Calculated properties

compound; space group; theory; remark; heat of formation [eV atom⁻¹]
HgGa4As4S; R3m; HSE; -; -0.4
V₃PO₇; R3m, No. 160; r2SCAN+D3(BJ)-ATM; doubtful: it includes the strain energy of another functional's geometry; -2.6
Sn₃GeSe₄; P2/c, No. 13; HSE; doubtful: it includes the strain energy of another functional's geometry; -0.3
TlAuI₆; C2/m, No. 12; MACE-MPA-0 (machine-learned potential); -; -0.4
VGeO₄; I4₁md, No. 109; GGA-PBEsol; -; -2.1
ZrS2Br2; P-1; r2SCAN+D3(BJ)-ATM; -; -1.5
Sc6S5; C2/m; vdW-DF-cx; doubtful: it includes the strain energy of another functional's geometry; -1.9
Sr₂CaPbSe₄; P2/m, No. 10; GGA-PBEsol; -; -1.7